Y2Sc2GaN5 (No. 12), on the lattice of Y2Sc2InN5 by DFT-PBEsol => average electron effective mass 0.31 m0
WMoSe4, sheet by PET-OMat-S+D3(BJ) (machine-learned potential) => average in-plane Young's modulus of the sheet 102.5 N/m
FePtNi (No. 156), +2% biaxial strain in the (0001) plane by DFT-PBEsol => cell length a 2.693 Å, length of lattice vector c 6.162 Å, ρ 13.28 g/cm³, average nearest-neighbor distance ⟨d_NN⟩ 2.504 Å, minimum distance from Pt to its nearest neighbors 2.635 Å, first-shell Pt bond distance (max.) 2.693 Å
Ca3PH3 (Pm-3m) by HSE06@PBE => theoretical direct gap E_g,dir 4.050 eV
LiPtInPb (No. 216) by PET-OMat-S (machine-learned potential) => compression modulus 62 GPa
tungsten phosphide (No. 187) by rVV10 => N(E) within ~0.2 eV of E_F 0.418 states/eV per atom, mean Fermi velocity ⟨v_F⟩ 6.326 10⁵ m/s
CdZnSeTe (No. 25) by DFT-r2SCAN => theoretical direct gap E_g,dir 1.037 eV
SrCeH6 (R-3m) by MACE-MPA-0 (machine-learned potential) => lowest zone-centre optic mode frequency (negative when imaginary) 102.9 cm^-1
Ba2TiSnO6 (No. 123) by PW91 (remark: doubtful) => harmonic mean of the directional hole effective masses 1.404 m0
inverse perovskite Ba3PbO (Pm-3m), -1.6% biaxial strain in the (001) plane by PBE+SOC => theoretical energy gap 0.0 eV
dhcp aluminum (No. 194), started as P63/mmc by MACE-MPA-0 (machine-learned potential) => Voigt–Reuss–Hill shear modulus 24.97 GPa, E_VRH 67.86 GPa, energy relative to fcc 8.83 meV atom⁻¹ [expt.: Al (Fm-3m): shear modulus = 25 GPa (approximate), Young's modulus = 70 GPa (thin rod)]
TaRuCoAl (No. 99), at 2 GPa by DFT-PBE => N(E) within ~0.2 eV of E_F 0.566 states/eV per atom, mean Fermi velocity ⟨v_F⟩ 3.324 10⁵ m/s